Calculated properties

Q: What does PBE give for the ordered InP₀.₅Sb₀.₅(112̄0) surface in P3m1 (6.7 Å film)?
A: The surface energy is 0.36 J/m2.

Task: estimate the PBE result for the MnCoAl₂(110) surface in P4/mmm (5.9 Å film) (remark: doubtful: it includes the strain energy of another functional's geometry).
Answer: surface energy 2.15 J/m2

Task: estimate the r2SCAN result for the SrPd₂P₂(100) surface in I4/mmm (6.3 Å film).
Answer: surface energy 0.96 J/m2

Task: estimate the PBEsol result for the LuScNi₂Sb₂(112̄0) surface in R3m (6.5 Å film).
Answer: surface energy 1.55 J/m2

Task: estimate the PBEsol result for the CaSb₂(010) surface in P2₁/m (10.7 Å film) (remark: doubtful: it includes the strain energy of another functional's geometry).
Answer: surface energy 0.70 J/m2

Q: What does PBE give for the GaPO₄(100) surface in I4̄ (4.9 Å film) (remark: doubtful: it includes the strain energy of another functional's geometry)?
A: The surface energy is 0.83 J/m2.

Task: estimate the PET-OMat-S+D3(BJ) (machine-learned potential) result for the NbP(100) surface in I4₁md (8.4 Å film).
Answer: surface energy 3.34 J/m2

Task: estimate the MACE-MPA-0 (machine-learned potential) result for the Sr₃CrN₃(0001) surface in P6₃/m (7.9 Å film).
Answer: surface energy 0.55 J/m2

Task: estimate the PET-OMat-S (machine-learned potential) result for the MnCo₂Pd(110) surface in P4mm (5.8 Å film).
Answer: surface energy 1.90 J/m2

Task: estimate the PBEsol result for the scheelite-type PbMoO₄(001) surface (6.0 Å film).
Answer: surface energy 0.24 J/m2

Q: What does LDA give for the (110) surface of B11 ZrAg in P4/nmm (7.3 Å film) (remark: doubtful: it includes the strain energy of another functional's geometry)?
A: The surface energy is 1.77 J/m2.

Q: What does PET-MAD-S 1.6 (machine-learned potential) give for the orthorhombic OsB₂(100) surface in Pmmn (4.3 Å film)?
A: The surface energy is 2.83 J/m2.

Q: What does PBEsol give for the (110) surface of W2MoSi6 in I4/mmm (4.5 Å film)?
A: The surface energy is 2.46 J/m2.

Q: What does MACE-MPA-0 (machine-learned potential) give for the (110) surface of β-Ga2O3 in C2/m (6.0 Å film) (remark: doubtful: the cells may differ in a second way, such as a distortion that only some of them made, so their differences needn't come from the stated change)?
A: The surface energy is 1.03 J/m2.

Task: estimate the PBEsol result for the (0001) surface of CaMg2Bi2 in P-3m1 (22.8 Å film).
Answer: surface energy 0.56 J/m2

Q: What does PET-OMAD-S (machine-learned potential) give for the (100) surface of MgHg4Te5 in I-4m2 (9.2 Å film)?
A: The surface energy is 0.18 J/m2.